{"formula": "(101)-oriented alpha-cristobalite SiO2 with 4.9 Q3 Si-OH surface sites per nm²", "case": "band of the bend of OH bonded to Si (mixed with the motion of the slab's own bonds; Si-O stretch of OH bonded to Si; the lower in wavenumber of 2 such; 2 modes per cell) at the reacting site before the step O-HfCl3* + MeNH2 → O-HfCl2(NHMe)* + HCl (earlier: HfCl4 binds at O-H and loses Cl as HCl), 1.6 nm² supercell", "xc": "DFT-PBEsol", "remark": "not checked against measurements; less sure, as it couples to atoms that were held", "I_IR per cell (E ⊥ surface) [km/mol]": 110}